First-principles data

According to LAK on r²SCAN geometries, a Ga atom (bonded to 5 O; 3.38 Å from the defect) at an O vacancy holding two H (charge +2; as one H on metal and a hydroxyl; the missing O was bonded to 3 Ga; nearest metals Ga at 1.8 Å, Ga at 1.9 Å, Ga at 2.2 Å, Ga at 2.8 Å and Ga at 2.9 Å) in a-Ga2O3 (remark: such values missed their lab check; a learned potential made the glass) has a ⁷¹Ga NMR quadrupolar coupling parameter C_Q of -17.2 MHz. According to r²SCAN with semicore states, a Ga atom (bonded to 5 O at 1.87 to 2.09 Å) in a-In–Ga–Zn–O with cation ratio In:Ga:Zn = 2:2:1 (non-defective cell, melt-quench realization 3) (remark: such values missed their lab check; a learned potential made the glass) has a ⁷¹Ga NMR quadrupolar coupling parameter C_Q of -21.5 MHz. According to r²SCAN with semicore states, a Ga atom (bonded to 4 O at 1.82 to 1.87 Å) (the higher in coupling of 2 such) in amorphous indium-gallium oxide (1:5 In:Ga) (non-defective cell, melt-quench realization 1) (remark: such values missed their lab check; a learned potential made the glass) has a ⁷¹Ga NMR quadrupolar coupling parameter C_Q of 8.3 MHz. At the HSE06 on r²SCAN geometries level, a Ga atom (bonded to 4 O; 3.20 Å from the defect) at interstitial H (charge -1; as H on metal; nearest metals Zn at 1.7 Å, In at 2.0 Å, Zn at 2.4 Å, Ga at 3.2 Å and In at 3.2 Å) in a-In–Ga–Zn–O with cation ratio In:Ga:Zn = 4:2:3 (remark: such values missed their lab check; a learned potential made the glass; usually not the lowest form at this charge) shows a ⁷¹Ga NMR quadrupolar coupling parameter C_Q of 17.0 MHz.